Computed values

When a (100) film of HfZrZn4 (about 8 Å thick ({11-20} on the underlying hexagonal axes), with Li for the outermost Zn) is calculated with optB88-vdW, the density of electronic states g(E) within roughly 0.2 eV on either side of the Fermi level is 0.982 states/eV per atom.

When the (001) surface of Sc3Te4 (No. 12) (t_film = 18.8 Å) is calculated with vdW-DF2, the density of electronic states g(E) within roughly 0.2 eV on either side of the Fermi level is 0.561 states/eV per atom.

We ran MS-PBEl on a (110)-oriented film of TiRu2Ge (approx. thickness 8 Å, Pb instead of the outermost Ge) and found that its density of electronic states g(E) within roughly 0.2 eV on either side of the Fermi level is 0.592 states/eV per atom.

When Ti3GaN (No. 127) is calculated with SG4, the density of electronic states g(E) within roughly 0.2 eV on either side of the Fermi level is 0.767 states/eV per atom.

We ran HSE on the (100) surface of WTi3C4 (No. 139) (t_film = 10.7 Å) and found that its density of electronic states g(E) within roughly 0.2 eV on either side of the Fermi level is 0.217 states/eV per atom.

When the (100) surface of NbRhPtCu (No. 119) (t_film = 7.8 Å) is calculated with GGA-PBEsol, the density of electronic states g(E) within roughly 0.2 eV on either side of the Fermi level is 1.034 states/eV per atom.

We ran r2SCAN+rVV10 on the (100) surface of MgYAl4 (No. 71) (t_film = 11.2 Å) and found that its density of electronic states g(E) within roughly 0.2 eV on either side of the Fermi level is 0.470 states/eV per atom.

When the (010) surface of Ni3AgSn2Bi (Cm) (4.2 Å film) is calculated with GGA-PBEsol, the density of electronic states g(E) within roughly 0.2 eV on either side of the Fermi level is 0.897 states/eV per atom.

When YNi2In (No. 194) is calculated with r2SCAN+rVV10, the density of electronic states g(E) within roughly 0.2 eV on either side of the Fermi level is 0.674 states/eV per atom.

We ran GGA-PBEsol on the (10-10) surface of Mg2Ir3Sb (No. 164) (t_film = 15.3 Å) and found that its density of electronic states g(E) within roughly 0.2 eV on either side of the Fermi level is 0.378 states/eV per atom.

When Ti4InC2P (No. 187) is calculated with HSE, the density of electronic states g(E) within roughly 0.2 eV on either side of the Fermi level is 0.383 states/eV per atom.

When Ti2MoPd (No. 225) is calculated with DFT-LDA, the density of electronic states g(E) within roughly 0.2 eV on either side of the Fermi level is 0.494 states/eV per atom and the Fermi-surface average of v_F is 3.590 10⁵ m/s.

We ran r²SCAN on the (110) surface of AgCu9 (No. 47) (t_film = 4.2 Å) and found that its density of electronic states g(E) within roughly 0.2 eV on either side of the Fermi level is 0.300 states/eV per atom.

When the (10-10) surface of TiNi3Zn2 (No. 164) (t_film = 10.6 Å) is calculated with HSE, the density of electronic states g(E) within roughly 0.2 eV on either side of the Fermi level is 0.452 states/eV per atom.

When a sheet of Zr2SeTe3 (P-3m1) (1 layer) is calculated with DFT-LDA, the density of electronic states g(E) within roughly 0.2 eV on either side of the Fermi level is 0.201 states/eV per atom.

When the (11-20) surface of La2NiCuO6 (R-3) (10.9 Å film) is calculated with GGA-PBEsol, the density of electronic states g(E) within roughly 0.2 eV on either side of the Fermi level is 0.335 states/eV per atom.

We ran GGA-PBEsol on the (100) surface of Ag4Cu (P4/nmm) (8.6 Å film) and found that its density of electronic states g(E) within roughly 0.2 eV on either side of the Fermi level is 0.322 states/eV per atom.

We ran r2SCAN+rVV10 on the (100) surface of MnAl3 (P42/mnm) (6.2 Å film) and found that its density of electronic states g(E) within roughly 0.2 eV on either side of the Fermi level is 0.444 states/eV per atom, its spin polarization near E_F is 15.71 % and its maximum local spin moment is 4.051 Bohr magnetons.

When the (100) surface of LaPt2B2C (No. 139) (t_film = 9.6 Å) is calculated with DFT-LDA, the density of electronic states g(E) within roughly 0.2 eV on either side of the Fermi level is 0.402 states/eV per atom.

We ran r²SCAN on the (010) surface of Sc3As2 (No. 62) (t_film = 3.9 Å) and found that its density of electronic states g(E) within roughly 0.2 eV on either side of the Fermi level is 1.347 states/eV per atom.

We ran r²SCAN on Sr2Cu2Zn (No. 71) and found that its density of electronic states g(E) within roughly 0.2 eV on either side of the Fermi level is 0.477 states/eV per atom.

We ran DFT-LDA on the (100) surface of Y2Pd2Cu3 (No. 12) (t_film = 13.3 Å) and found that its density of electronic states g(E) within roughly 0.2 eV on either side of the Fermi level is 0.516 states/eV per atom.

When the (110) surface of CaIrP (No. 109) (t_film = 11.7 Å) is calculated with vdW-DF-C09, the density of electronic states g(E) within roughly 0.2 eV on either side of the Fermi level is 0.353 states/eV per atom.

When the (001) surface of InAu2SnBi (No. 12) (t_film = 8.1 Å) is calculated with r²SCAN, the density of electronic states g(E) within roughly 0.2 eV on either side of the Fermi level is 0.350 states/eV per atom.